Computed values

When the 121Sb Mössbauer spectrum of PbSbO2Br (space group Cmcm, #63) is calculated with r2SCAN, the Sb Mössbauer shift δ (w.r.t. InSb) is -4.43 mm/s, the eQV_zz(Sb) is 11.99 mm/s, the EFG V_zz (Sb) is -27.3 ×10²¹ V/m² and the η_Q(Sb) is 0.21.

When LiNbCoGa (space group F-43m) is calculated with r2SCAN, the heat of formation is -0.31 eV/atom.